{"compound": "an isolated pair of neutral Hf and Tl atoms", "system": "lowest electronic state found", "method": "scalar-relativistic r2SCAN", "energy difference ΔE between the second-lowest and lowest electronic configurations found at a separation of 1.8 Å [eV]": 0.21, "energy difference ΔE between the second-lowest and lowest electronic configurations found at a separation of 2 Å [eV]": 0.21, "energy difference ΔE between the second-lowest and lowest electronic configurations found at a separation of 2.2 Å [eV]": 0.05, "energy difference ΔE between the second-lowest and lowest electronic configurations found at a separation of 2.4 Å [eV]": 0.12, "energy difference ΔE between the second-lowest and lowest electronic configurations found at a separation of 2.6 Å [eV]": 0.11}